Relaxed structures from a DFT study of In on Al's site near the interface of amorphous Al2O3 on amorphous InGa3Zn2O8

They can include metastable forms and reference structures, such as a clean host or a free molecule. Learned potentials proposed many of the starting structures, and made any amorphous part.

A periodic cell (Al103Ga60In21O316Zn40), relaxed in HSE06:
540
Lattice="11 11 0 -11 11 0 0 0 25.3497" pbc="T T T"
Ga -2.661 3.858 0.188
O -3.189 9.329 0.233
O 7.983 9.596 0.232
O 0.179 9.919 0.295
Ga -2.689 15.088 0.291
O 0.32 20.941 0.28
In 2.598 3.988 0.407
In 2.481 14.928 0.455
Ga 5.501 5.677 0.639
O -5.424 7.168 0.669
Zn -3.634 11.246 0.68
Zn 3.525 11.713 0.674
Zn -7.405 11.764 0.682
Zn 7.774 11.528 0.856
O 5.885 7.522 1.037
Ga -1.49 9.062 0.975
Ga 5.522 16.23 0.972
Ga 3.472 18.348 0.988
Ga -1.36 20.161 0.962
O 3.657 5.66 1.063
Ga 3.127 7.451 1.119
O -2.138 5.411 1.151
In -0.137 6.154 1.205
O 1.305 7.733 1.212
O -5.262 13.974 1.202
O 5.778 14.215 1.223
O 3.666 16.475 1.16
O -1.997 16.569 1.226
O 1.56 18.751 1.198
In 0.02 17.224 1.262
O -2.021 2.76 1.559
Zn -0.033 2.886 1.639
O -2.098 13.928 1.62
O 3.203 10.146 1.732
O 2.934 13.32 1.688
O -8.113 13.374 1.679
Zn -0.163 13.869 1.722
O 0.374 1.002 1.756
O -7.69 10.182 1.752
O 0.287 11.954 1.79
Zn -9.525 9.742 1.906
Zn 1.331 10.003 1.918
O -2.074 10.508 2.174
O 9.026 10.589 2.231
O -4.788 11.227 2.249
O 6.343 11.394 2.184
O 0.783 15.464 2.315
O -1.105 18.872 2.337
O 0.647 4.516 2.377
O -1.193 7.747 2.355
Ga -4.98 12.995 2.625
Ga 6.02 13.11 2.637
O -5.052 16.538 2.603
O -5.032 5.528 2.804
Zn -2.749 6.361 2.793
O -7.051 7.856 2.76
O 3.863 7.888 2.764
Zn -2.68 17.48 2.815
Ga 5.634 7.332 3.1
O -3.772 7.968 3.141
Ga -0.806 11.364 3.201
Ga 10.343 11.428 3.184
Zn -2.269 3.612 3.25
Zn -2.467 14.723 3.283
Ga -5.408 7.289 3.386
O 7.3 8.011 3.383
Ga 3.782 9.873 3.449
Ga -7.113 9.913 3.459
In -3.718 9.965 3.522
In 7.278 10.038 3.509
Ga -8.185 13.045 3.464
Ga 2.792 13.035 3.471
O 0.307 9.84 3.627
O 0.412 20.876 3.618
Zn -6.191 15.58 3.75
O 0.926 17.74 3.846
O -6.366 13.54 3.855
O 4.626 13.543 3.87
Zn 4.751 15.586 3.921
O 1.001 6.757 3.953
Ga -0.284 8.055 3.953
O -3.762 13.393 3.961
O 7.268 13.466 3.953
Ga -0.278 19.127 3.972
Ga 1.253 4.85 4.084
O -8.109 11.379 4.148
O 2.775 11.359 4.104
Ga 1.25 15.832 4.066
O -1.008 1.885 4.295
O -2.293 5.183 4.292
O -1.019 12.844 4.308
O -2.335 16.253 4.334
Zn 2.779 18.155 4.27
Zn 2.876 7.126 4.382
O 5.369 9.851 4.364
O -5.584 9.731 4.453
O 1.716 2.95 4.58
O 3.124 5.155 4.616
O 1.738 13.975 4.594
O 3.078 16.232 4.649
O 5.037 7.248 5.029
O -8.055 8.918 5.021
O 2.923 8.953 5.043
O -2.374 10.681 4.97
O 8.617 10.71 4.992
Zn 1.548 10.333 5.133
Zn -9.367 10.364 5.144
O -5.89 7.198 5.192
Ga -2.705 12.526 5.242
Ga 8.294 12.544 5.231
Ga -5.506 13.486 5.535
O -5.085 15.288 5.549
O -0.98 8.019 5.634
Ga 5.461 13.464 5.572
O 5.892 15.269 5.628
O -0.929 19.057 5.655
O 0.545 4.718 5.842
O 0.502 15.727 5.808
Zn -0.28 2.931 5.872
Ga 4.618 8.877 5.916
Zn -0.328 13.943 5.864
Ga -6.427 8.832 5.995
O 6.636 12.19 6.143
In -3.186 4.96 6.185
O -4.366 12.176 6.15
In -3.205 16.006 6.232
Zn 4.833 5.875 6.307
O -2.246 2.873 6.518
In 2.47 3.864 6.484
O -2.259 13.871 6.516
In 2.408 14.884 6.521
Zn 4.793 16.84 6.46
Zn -0.255 6.349 6.588
Zn -0.258 17.357 6.596
In -1.879 9.571 6.72
In 9.108 9.585 6.709
O 0.554 10.304 6.731
O -6.93 13.451 6.735
O 4.023 13.461 6.737
O 0.604 21.324 6.721
O -6.481 10.428 7.019
O 4.545 10.458 6.972
O 7.091 9.189 7.221
O -3.903 9.178 7.259
Ga -4.708 10.813 7.373
Ga 6.306 10.831 7.389
O 0.977 2.487 7.453
O -1.832 5.735 7.457
O 1.32 7.069 7.501
O 0.931 13.496 7.455
O -1.812 16.751 7.489
O 1.307 18.085 7.506
O -4.697 17.046 7.595
O 3.672 5.106 7.685
O -4.698 5.983 7.693
O 4.23 8.063 7.747
O 3.573 16.096 7.744
O -6.788 8.034 7.804
Ga 0.854 8.76 7.804
Zn -9.477 11.625 7.782
Zn 1.482 11.629 7.759
Ga 0.856 19.781 7.798
O -2.129 11.265 8.099
O 8.849 11.269 8.096
Ga -6.55 12.915 8.443
Ga 4.428 12.931 8.44
O -0.89 8.852 8.496
In -2.976 13.209 8.487
In 8.038 13.223 8.491
O -0.891 19.885 8.492
Ga 3.866 9.785 8.63
Zn 2.906 6.716 8.658
In 6.178 7.834 8.745
Ga -7.14 9.772 8.697
O -4.882 12.141 8.719
O 6.114 12.185 8.707
Zn 2.849 17.696 8.716
In -4.829 7.817 8.79
O -8.96 9.518 8.949
O 2.052 9.515 8.921
O -7.847 11.742 8.91
O 3.135 11.743 8.862
Ga -5.589 15.845 8.862
O -3.904 15.004 8.978
Ga 5.477 15.828 9.002
O -3.861 3.984 9.149
Ga 0.38 2.75 9.217
Zn -2.211 5.132 9.227
Ga 0.352 13.747 9.226
Zn -2.231 16.119 9.236
O -1.343 3.219 9.523
O 5.481 9.713 9.604
O -1.37 14.221 9.55
O -6.512 14.308 9.632
O 0.261 0.884 9.714
O -5.536 9.673 9.67
O 0.254 11.884 9.721
O 4.477 14.306 9.65
O 1.621 3.963 9.838
Ga -1.406 10.945 9.805
Ga 9.604 10.939 9.786
O 4.856 6.304 9.922
Ga -1.512 7.917 9.939
O 1.586 14.959 9.861
Ga -1.511 18.913 9.916
O -6.141 6.29 9.993
O -3.227 7.315 9.992
O -3.232 18.326 9.961
Zn 1.937 11.04 10.345
O -0.938 6.241 10.369
Zn -9.075 11.056 10.386
O -0.964 17.239 10.398
O 2.124 6.924 10.622
Zn -4.705 11.225 10.574
Zn 6.294 11.247 10.556
O -2.785 12.008 10.579
O 8.224 12.006 10.576
O 2.095 17.903 10.655
Ga 3.095 3.349 10.818
Ga 3.071 14.356 10.828
O -1.21 9.478 11.009
O -1.211 20.477 10.995
In 0.752 5.426 11.156
In 0.709 16.399 11.205
O 2.995 9.803 11.339
O -8.035 9.805 11.376
O 2.456 12.746 11.505
O -8.545 12.773 11.55
In -1.855 2.595 11.656
Ga 4.449 6.358 11.721
In -1.839 13.584 11.687
Zn -3.148 17.301 11.726
Zn -3.154 6.303 11.751
Ga 4.44 17.354 11.79
Ga 2.206 8.287 11.889
Ga 2.202 19.27 11.916
O -0.021 3.556 11.981
O 3.578 4.666 12.031
O -5.67 12.011 12.076
O 5.338 12.026 12.069
O -0.005 14.523 12.066
O -2.806 15.436 12.13
O 3.564 15.653 12.056
O -2.777 4.449 12.172
O -4.916 6.881 12.439
O 6.083 6.9 12.392
Zn 3.684 11.171 12.511
Zn -7.306 11.144 12.554
O -0.676 1.126 12.847
Ga 1.109 1.57 12.847
O -0.699 12.047 12.822
Ga 1.074 12.534 12.775
Ga -1.14 20.088 12.836
O 3.51 7.452 12.948
Ga -1.135 9.093 12.862
O -2.49 7.832 12.98
O 0.648 8.321 13.002
O 3.499 18.456 13.002
O -2.491 18.827 12.962
O 0.633 19.319 13.007
O 0.638 5.648 13.28
O 0.65 16.637 13.306
Ga -4.797 12.846 13.416
Ga 6.205 12.859 13.413
Ga 6.751 8.236 13.514
O 1.979 11.055 13.495
Ga -4.252 8.219 13.557
O -9.004 11.096 13.552
O -2.958 13.088 13.614
O 8.046 13.111 13.633
Al 0.061 4.064 13.69
O -4.991 14.655 13.693
O 6.005 14.663 13.697
Zn 4.134 4.138 13.765
O -4.434 10.009 13.795
O 6.59 10.028 13.773
Al 0.163 15.04 13.829
Al -3.154 15.069 13.821
Zn 4.128 15.123 13.783
Al -3.163 4.078 13.851
O 1.392 13.777 14.035
O 1.298 2.881 14.092
Al 0.728 7.051 14.281
Al 0.718 18.054 14.287
O 9.712 10.037 14.404
O -1.253 10.004 14.458
O -1.434 4.038 14.618
Ga -1.538 11.922 14.578
Ga 9.47 11.96 14.581
O -1.447 14.984 14.576
O -3.485 5.589 14.814
Al -7.248 7.489 14.85
Al 3.768 7.475 14.758
O -3.468 16.59 14.786
O 4.239 5.703 15.018
O 4.214 16.689 15.037
O -5.211 7.595 15.112
O 5.787 7.606 15.069
O -7.612 9.294 15.113
O 3.397 9.265 15.066
Al 2.037 10.45 15.112
O -5.468 12.342 15.117
O 5.553 12.354 15.122
Al -8.956 10.489 15.18
O 2.132 6.785 15.258
O -0.637 7.263 15.34
Al -4.514 10.821 15.325
Al 6.524 10.841 15.303
O 2.102 17.785 15.287
O -0.652 18.302 15.333
O 3.334 3.44 15.504
O 3.328 14.408 15.521
Al -5.107 5.779 15.639
Al -5.088 16.778 15.604
Al -2.201 6.481 15.739
Al -2.211 17.507 15.728
Al 1.531 13.478 15.808
O -0.435 1.914 15.908
Al 1.478 2.536 15.863
Al 2.598 5.135 15.903
O -2.916 11.357 15.897
O 8.11 11.367 15.919
O -0.4 12.876 15.874
O 0.847 15.263 15.873
Al 2.551 16.105 15.865
Al -1.039 20.024 15.904
Al -0.999 8.972 15.963
O 0.747 9.614 16.026
O 2.351 11.911 16.042
O 0.677 20.698 16.039
O -2.691 8.202 16.099
O -8.679 11.988 16.054
O -2.712 19.233 16.071
O 0.909 4.298 16.151
Al -6.167 13.692 16.153
Al 4.842 13.689 16.172
Al -1.119 3.576 16.413
Al -1.085 14.553 16.352
O -5.232 9.781 16.531
O 5.779 9.812 16.493
O -5.115 15.114 16.462
O 5.86 15.119 16.499
Al -4.361 8.2 16.745
Al 6.605 8.212 16.703
Al 4.121 9.342 16.683
Al -6.9 9.343 16.761
O -1.945 5.183 16.947
O -2.789 13.848 16.923
O -1.909 16.174 16.896
O -2.841 2.873 16.959
O -6.92 7.625 17.008
O 4.183 7.658 17.07
O -4.217 17.37 17.137
O -4.251 6.362 17.183
Al -3.569 15.394 17.288
Al -3.613 4.426 17.371
Al -2.933 12.191 17.459
Al 8.071 12.214 17.479
O 2.748 5.33 17.644
O -8.072 10.214 17.618
O -6.592 12.941 17.646
O 2.64 16.267 17.611
Al 1.251 9.588 17.747
O 3.017 10.162 17.663
O 4.404 12.924 17.66
O 1.637 2.548 17.825
O 1.65 13.537 17.754
Al 1.177 20.656 17.768
Al -8.232 12.043 17.915
Al 2.787 11.992 17.903
O -0.702 9.09 18.07
Al 2.896 17.954 18.121
O -0.749 20.147 18.124
O -0.62 3.458 18.228
Al 1.293 4.356 18.244
Al 3.009 6.99 18.197
O -0.549 14.47 18.186
O 1.464 18.976 18.168
O 1.525 7.941 18.254
O -4.355 11.601 18.322
O 6.639 11.608 18.335
O 6.907 8.543 18.429
O -1.513 11.79 18.439
Al 1.263 15.309 18.354
O -4.069 8.517 18.473
O 9.424 11.811 18.54
Al 0.045 12.773 18.494
Al 0.008 1.815 18.575
O 0.218 5.724 18.595
O -10.032 11.223 18.604
O 1.033 11.171 18.559
O 0.234 16.758 18.582
Al -3.654 6.818 18.943
Al -1.422 16.069 18.9
Al -3.659 17.846 18.871
Al -0.173 18.477 18.871
Al -1.434 5.053 18.973
Al -0.134 7.422 18.969
O -3.351 15.733 19.003
O -1.918 17.869 19.018
O -3.402 4.791 19.093
O -1.904 6.864 19.11
Al -5.76 12.524 19.182
Al 5.224 12.561 19.209
Al 6.493 10.077 19.349
Al -1.426 10.228 19.311
Al -4.533 10.031 19.403
Al 9.511 10.236 19.397
O -6.228 9.354 19.596
O -7.496 11.94 19.645
O 3.509 11.903 19.666
O 3.577 6.826 19.849
O 3.485 17.777 19.756
O 4.958 9.315 19.898
O 6.078 6.376 20.036
O 2.015 4.269 20.056
O -4.994 6.431 20.057
O -4.959 13.88 20.106
O 6.019 13.939 20.11
O 1.904 15.192 20.093
O -2.919 10.087 20.195
O 0.566 12.838 20.206
O 0.572 1.918 20.276
O 8.001 9.94 20.289
Al -4.626 15.625 20.39
Al 1.123 11.1 20.45
Al -9.942 11.173 20.491
Al 6.189 15.713 20.516
Al -6.053 7.821 20.58
O 2.278 9.699 20.645
O -8.82 9.768 20.58
Al -7.137 10.482 20.645
O -5.189 11.444 20.606
O 5.818 11.5 20.629
O -1.073 15.774 20.631
O 0.233 18.654 20.594
O -1.125 4.683 20.695
O 0.317 7.475 20.683
Al 5.025 7.736 20.734
O -0.419 10.257 20.721
Al 3.919 10.499 20.732
Al 2.946 16.473 20.798
O -0.506 21.392 20.806
Al 3.047 5.491 20.861
Al 1.432 3.062 21.229
Al 1.257 14.002 21.271
O 4.388 15.599 21.378
Al -0.016 17.057 21.406
O 4.516 4.706 21.524
Al 0.147 5.813 21.548
O -4.682 8.61 21.488
Al -4.327 12.8 21.479
Al 6.619 12.878 21.473
Al 1.792 19.196 21.509
Al 1.848 8.114 21.582
Al -3.312 9.553 21.842
O -3.56 15.709 21.814
O 1.745 17.23 21.848
O 6.494 8.129 21.86
O -7.361 8.16 21.851
O -3.76 4.868 22.014
O 1.901 6.244 21.964
O 3.757 8.087 22.036
Al 7.672 9.442 21.975
O -2.614 13.243 21.972
O 8.291 13.329 21.984
Al -2.066 4.226 22.148
Al -1.86 15.038 22.123
O 1.103 11.37 22.235
O -8.188 13.454 22.222
O -9.891 11.414 22.285
O 2.669 13.497 22.301
O 0.55 4.006 22.396
O -7.007 10.916 22.449
O 0.12 14.641 22.43
Al -0.288 10.155 22.549
O 3.995 10.967 22.524
Al -0.284 21.217 22.61
O -1.832 9.041 22.669
Al -6.744 14.38 22.675
Al 4.148 14.411 22.672
O -1.134 17.164 22.735
O -1.778 20.091 22.745
O -1.14 6.046 22.751
O -3.829 11.045 22.814
O -5.268 13.433 22.843
O 5.641 13.458 22.835
O 7.156 11.024 22.869
Al -8.412 11.839 23.033
O 0.908 19.845 23.032
O 0.876 8.812 23.051
Al 2.523 11.844 23.058
In -4.316 17.05 23.096
Al -4.382 5.746 23.431
O -5.944 6.379 23.374
Al -6.728 7.896 23.448
Al 8.481 12.297 23.442
Al -1.706 7.475 23.521
Al -5.553 10.789 23.488
Al -2.511 12.251 23.463
Al 5.449 10.907 23.593
Al -1.588 18.553 23.629
Al 4.239 8.024 23.704
O -0.975 11.428 23.826
O -1.675 3.81 23.92
O 10.019 11.494 23.87
O -3.377 7.097 23.995
O -1.778 14.909 24.016
Al 0.094 3.963 24.059
O 4.99 6.498 24.096
O -5.542 9.115 24.074
Al -0.016 14.923 24.134
O 5.474 9.245 24.212
O -3.214 18.322 24.254
O -6.886 14.473 24.421
O 4.061 14.533 24.429
O 2.972 19.022 24.623
O -8.826 11.59 24.688
O 2.068 11.58 24.701
O -4.351 4.559 24.805
O 2.866 8.221 24.768
Al 1.013 8.453 24.825
O 7.561 12.951 24.825
Al -5.2 13.575 24.812
Al 5.72 13.659 24.778
Al 1.17 19.428 24.791
O -5.834 11.818 24.875
O 5.097 11.96 24.932
O -3.42 12.799 24.853
O -4.345 15.599 24.913
O 0.959 5.144 25.029
O -0.748 7.716 24.99
Al -4.377 8.17 25.026
O 0.945 16.122 24.979
O -0.565 18.742 25.038
O 0.528 2.592 25.059
O 0.429 13.571 25.149
Al 0.467 0.78 25.222
Al 6.752 8.425 25.177
Al 0.347 11.757 25.213
